Simulation summary

Calculations on a Ru substitutional on Ga (RuGa) in GaN (gallium(III) nitride) (charge 0, spin 1/2, about Cs symmetry, nucleus: Ga with 4 N at 1.95 to 1.96 Å, 3.24 Å from the atom with the most spin, mean of 2 alike) with HSE06 yield a CQ(⁶⁹Ga) of 4.53 MHz, an asymmetry parameter η of 0.19, a net spin within the atom's Voronoi cell of 0.005 electrons, an atomic s spin population ρs (PAW sphere) of 0.002 electrons and a p-projected spin magnetization within the atom's PAW sphere of 0.003 electrons. Calculations on the reaction Zr* + 4 F* + 3 HI(g) → Zr vacancy + ZrFI3(g) + 3 HF(g) at a top Zr atom (originally bonded to 6 F) on amorphous ZrF4 model (1.39 nm² cell) with r2SCAN+rVV10 (remark: this method missed its lab check on which materials etch; one site of one small amorphous model) yield a ΔE_overall per atom removed of 3.86 eV. With LAK on r2SCAN geometries, we obtain for an H atom (neighbours Ga at 1.63 Å (which has 4 O), Zn at 1.65 Å (3 O); nearest O at 2.55 and 2.60 Å) at an O vacancy holding one H (charge -1; as H on metal; the missing O was bonded to 2 Ga and 1 Zn; nearest metals Zn at 1.8 Å, Ga at 1.8 Å, Ga at 2.4 Å, Ga at 3.0 Å and Ga at 3.2 Å) in Ga-Zn-O in the amorphous phase (Ga:Zn at. ratio 2:1) (remark: such values missed their lab check, which had only other elements; a learned potential made the glass; it may ionize in a larger cell; metals trap two of the electrons) a C_Q(²H) of 0.096 MHz and an electric field gradient asymmetry parameter of 0.26. With r2SCAN ΔSCF on r2SCAN+rVV10 geometries, we obtain for a surface Hf atom (bonded to 6 O, and to O of the adsorbate; 3.0 Å below the adsorbate-free surface's top heavy atom) beside the adsorbed product of the step O-AlMe2* + H2O → O-AlMe(OH)* + CH4 (earlier: AlMe3 monomer binds at O-H and loses Me as CH4) on a-HfO2 functionalized with OH at 6.7 groups/nm² (coverage 0.84 per nm²) (remark: its lab check passed, but had no case like this; one small patch, and a learned potential made the glass; its calibration, in a metal, may not carry over; the product may have lower forms; less sure for a transition metal in a compound) a Hf 4f7/2 core-level binding energy (CLBE, from the surface's pre-adsorption vacuum level, aligned to one measured peak) of 21.01 eV. Calculations on the vacancy-Sc pair (VMg–ScMg) in MgO (magnesia) (charge +1, spin 1, about C2v symmetry, nucleus: O with 5 Mg at 2.12 to 2.23 Å, with the most spin, mean of 2 alike) with r2SCAN on HSE06 geometries (remark: HSE06, which gave the structure, may spread the hole too far; in a test radical the isotropic part was over 25% off the all-electron value) yield an isotropic hyperfine interaction with the oxygen-17 nucleus of -37.8 MHz and a ¹⁷O anisotropic HFCC A_aniso (A∥ = A_iso + 2A_aniso) of -44.3 MHz. Calculations on a two-layer HfSSe-on-GaSe stack in AbbA CbA order, Se-Hf-S from the bottom within HfSSe (sites lettered from the bottom, anions in capitals, strained to a common lattice) with rev-vdW-DF2 (remark: not checked against measurements) yield a VBM relative to the vacuum level above of -5.894 eV and an EC − E_vac,top of -5.152 eV. With HSE06, we obtain for the Ta-Sr pair (TaHf–SrHf) in HfZrO4 (HZO) in No. 7 (polar orthorhombic phase, Hf and Zr in alternate (001) planes, charge -2, spin 1/2, about C1 symmetry, nucleus: Hf with 7 O at 2.03 to 2.26 Å, 3.75 Å from the atom with the most spin) a net spin within the atom's Voronoi cell of 0.005 electrons and a Nd↑ − Nd↓ in the atom's PAW sphere of 0.005 electrons. Calculations on B diffusion along the Σ9 (221)[1-10] symmetric tilt grain boundary in bcc W with PBEsol (remark: the same calculation in r2SCAN missed its lab check) yield a relative stability of substitutional B (energy above the lowest-energy B state there) of 0.00 eV and a relative stability of the B interstitial (energy above the lowest-energy B state there) of 0.19 eV. With r2SCAN+rVV10, we obtain for one triplet O2 molecule in amorphous SiOₓ with x = 1.5 (modelled as Si44O66) (at one cell's bottleneck, in a ring of 7 Si and 5 O atoms, centred 2.14 Å from the nearest atom of the undisturbed glass, closest contact O to O 2.55 Å) (remark: not checked against measurements; the glass is a bond-switching model; the search can miss sites where the gas takes an electron or reacts) a permeation barrier (highest point on the lowest-barrier path through the glass, relative to the free gas) of 0.52 eV, a migration barrier from the lowest-energy site to the highest saddle point on the most favorable path through the glass of 0.83 eV and a change in the permeation barrier due to zero-point motion of 0.05 eV. Calculations on the band of the rock of NH2 bonded to Mo (one mode per cell) at the reacting site after the step N-MoF5* + NH3 → N-MoF4(NH2)* + HF (earlier: MoF6 binds at N-H and loses F as HF; one surface proton had also moved) on β-Si3N4(0001) with 6.0 NH2/nm² and 6.0 NH/nm² (1.5 nm² cell) with r2SCAN+rVV10 (remark: not checked against measurements; the product may have lower forms) yield an out-of-plane IR intensity per cell of 9.9 km/mol. With r2SCAN, we obtain for Mg diffusing by the vacancy mechanism in HfB2 (hafnium diboride) in No. 191 (on Hf's site, paired with a vacancy of Hf) (remark: not checked against measurements; activation energies built on it missed their lab check) an in-plane migration barrier, (001) plane of 5.78 eV, an Em (3D), upper bound of 9.03 eV and a highest saddle-point energy for solute jumps, relative to the most stable solute–vacancy pair of 2.42 eV. Calculations on a-InGaZnO4 (cooling rate 3 K/ps) (defect-free) with LAK ΔSCF on r2SCAN geometries (remark: such values missed their lab check; a learned potential made the glass) yield a shift of the mean binding-energy separation EB(O 1s) − EB(Ga 2p) from its crystalline β-Ga2O3 value, mean of 8 quenched samples of -0.23 eV, a lowest of 8 quenched samples, change in the mean EB(O 1s) − EB(Ga 2p) relative to crystalline β-Ga2O3 of -0.29 eV, a change in the mean O 1s − Ga 2p binding-energy difference relative to crystalline β-Ga2O3, highest of 8 quenched samples of -0.13 eV, a 1-sigma scatter of the change in the average XPS binding energy difference O 1s − Ga 2p (8 quenched samples) of 0.05 eV, an ensemble-mean change over 8 quenched samples in the average O 1s minus In 3d binding-energy separation relative to crystalline In2O3 of 0.14 eV and a lowest shift among 8 quenched samples in the mean O 1s minus In 3d binding-energy difference, referenced to crystalline In2O3 of -0.01 eV.